Simulation summary

compound, space group, case, method, remark, result
FeSeS, #14, "substitutional phosphorus on the sulfur site, 1 in every 8 substituted", WC, -, net spin moment of the cell 1 μB; largest spin moment on one atom 0.544 μB
Bi2ScLaO6, #146, "substitutional nitrogen on the oxygen site (site 2 of 2), 1 in every 24 substituted", PBEsol, -, net spin moment of the cell 1 μB; largest spin moment on one atom 0.387 μB
mcbirneyite (copper(II) orthovanadate), -, "substitutional chromium on the copper site (4-fold site), 1 in every 6 substituted", r2SCAN+rVV10, "doubtful: the moment doesn't fit the electron count, so bands are partly filled on this k-mesh", net spin moment of the cell 8.89 μB; largest spin moment on one atom 3.093 μB
calcium monoaluminate (CaAl2O4), #11, "substitutional carbon on the oxygen site (site 2 of 4), 1 in every 32 substituted", PBEsol, -, net spin moment of the cell 2 μB; largest spin moment on one atom 0.962 μB
stannite Cu2CdSiTe4, I-42m, "Sb substituting for Cd, 1 in 4", PBEsol, doubtful, net spin moment of the cell 0.160 μB; largest spin moment on one atom 0.041 μB
2H-CuScO2, -, "substitutional tungsten on the scandium site, 12.5% W doping", r2SCAN, -, net spin moment of the cell 3.001 μB; largest spin moment on one atom 2.159 μB
IrMg3O6, #148, "substitutional platinum on the iridium site (site 2 of 2), 1 in every 4 substituted", SCAN+rVV10, not the ground state, net spin moment of the cell 5 μB; largest spin moment on one atom 1.538 μB
Cr2MgTe4, #227, "neutral copper interstitial defect, supercell size: 28 atoms", r2SCAN+rVV10, -, net spin moment of the cell 25 μB; largest spin moment on one atom 3.412 μB
ZnCa3O4, #65, "neutral zinc-site vacancy, supercell size: 32 atoms", PBEsol, "doubtful: the moment doesn't fit the electron count, so bands are partly filled on this k-mesh", net spin moment of the cell 1.836 μB; largest spin moment on one atom 0.231 μB
InRuBa2O6, #225, "substitutional tin on the indium site, 1 in every 4 substituted", r2SCAN+rVV10, not the ground state, net spin moment of the cell 11.07 μB; largest spin moment on one atom 1.712 μB
Ga3In2PSb4, #8, "neutral antimony-site vacancy (next to 3 Ga and 1 In), supercell size: 30 atoms", SCAN+rVV10, "doubtful: the moment doesn't fit the electron count, so bands are partly filled on this k-mesh", net spin moment of the cell 0.556 μB; largest spin moment on one atom 0.069 μB
rock-salt yttrium(III) nitride, #225, "substitutional lead on the yttrium site, 1 in every 16 substituted", revTPSS, "doubtful: the moment doesn't fit the electron count, so bands are partly filled on this k-mesh", net spin moment of the cell 0.746 μB; largest spin moment on one atom 0.118 μB
ilmenite-type nickel titanium trioxide, -, "substitutional chlorine on the oxygen site, 1 in every 24 substituted", PBEsol, not the ground state, net spin moment of the cell 15 μB; largest spin moment on one atom 1.488 μB
dimagnesium silicide (Mg2Si), #225, "substitutional tungsten on the magnesium site, 1 in every 32 substituted", HSE06, "doubtful: the moment doesn't fit the electron count, so bands are partly filled on this k-mesh", net spin moment of the cell 0.750 μB; largest spin moment on one atom 0.546 μB
MgGeP2, I-42d, "Ag substituting for Mg, 1 in 10", r2SCAN+D3(BJ), -, net spin moment of the cell 0.919 μB; largest spin moment on one atom 0.122 μB
LiH3O2, #12, "neutral hydrogen-site vacancy (site 1 of 2), supercell size: 48 atoms", rVV10, -, net spin moment of the cell 1 μB
RaIn2P2, P63/mmc, "Pb substituting for In, 1 in 12", CAM-B3LYP, doubtful, net spin moment of the cell 0.500 μB; largest spin moment on one atom 0.108 μB
β′-molybdic anhydride, -, "substitutional indium on the molybdenum site (site 1 of 2), 1 in every 8 substituted", PBEsol+SOC, doubtful, net spin moment of the cell 2.999 μB
RbKS, Pnma, "Ca substituting for Rb, 1 in 8", r2SCAN+D3(BJ)-ATM, -, net spin moment of the cell 0.996 μB; largest spin moment on one atom 0.130 μB
NaBa3SbO6, R-3c, "neutral Na vacancy, 44-atom cell", AM05, -, net spin moment of the cell 0.940 μB; largest spin moment on one atom 0.061 μB
BaNCOI, Pnma, "As substituting for C, 1 in 8", vdW-DF2, -, net spin moment of the cell 1.003 μB; largest spin moment on one atom 0.304 μB
CuMg5O6, #12, "substitutional gold on the copper site, 1 in every 4 substituted", PBEsol, "doubtful: a missing or small moment may come from starting with too little spin, or none", net spin moment of the cell 2 μB
CaWO4, I41/a, "Ru substituting for Ca, 1 in 8", r2SCAN, -, net spin moment of the cell 4 μB; largest spin moment on one atom 3.200 μB
CsSrCl3, P4/mbm, "Se substituting for Cl (2-fold site), 1 in 18", r2SCAN, -, net spin moment of the cell 1 μB; largest spin moment on one atom 0.746 μB